First-principles data

We ran HSE06+SOC on conduction-band electrons in RbZn2(BO3)Cl2 (No. 155) and found that its thermopower S with 1e+18 carriers/cm³ at 600 K is -490 uV/K, its thermopower S with 1e+19 carriers/cm³ at 600 K is -295 uV/K and its thermopower S with 1e+20 carriers/cm³ at 600 K is -122 uV/K.